With r2SCAN, we obtain for L12 Co3Pt (remark: doubtful: it includes the strain energy of another functional's geometry) a ΔHf of -0.1 eV per atom.
Calculations on Ir2Nb2SiGe (P-6m2) with MS-PBEl yield a ΔHf of -0.7 eV per atom.
With LAK, we obtain for SnGeO4 (I-4m2) a ΔHf of -1.8 eV per atom.
Calculations on LaNiSnSi (Cmcm) with OFR2 (remark: doubtful: it includes the strain energy of another functional's geometry) yield a ΔHf of -0.8 eV per atom.
With PBEsol, we obtain for FeCoPt6 (Fm-3m) (1 + 1 superlattice) a ΔHf of -0.1 eV per atom.
With PBEsol, we obtain for RuSi2 (P4/mmm) a ΔHf of -0.5 eV per atom. As measured, RuSi2 (phase not stated) has a formation enthalpy of -16 kcal/mol (298 K).
Calculations on Mo8NbTa (P4/m) (m/n superlattice, m = 1, n = 1) with SG4 yield a ΔHf of -0.1 eV per atom.
Calculations on Ni4Fe2NbTa (Pmma) (m/n superlattice, m = 2, n = 2) with PBEsol yield a ΔHf of -0.2 eV per atom.
Calculations on Zr4S5Se2Te (P3m1) with BEEF-vdW (remark: doubtful: it includes the strain energy of another functional's geometry) yield a ΔHf of -1.4 eV per atom.
With HSE06, we obtain for CuPd2Hf (P4/mmm) (remark: doubtful: it includes the strain energy of another functional's geometry) a ΔHf of -0.6 eV per atom.
Calculations on GaHg3Sr4 (Pmm2) with PBEsol yield a ΔHf of -0.5 eV per atom.
Calculations on CrVTi10 (P-62m) (m/n superlattice, m = 2, n = 2) with r2SCAN yield a ΔHf of 0.1 eV per atom.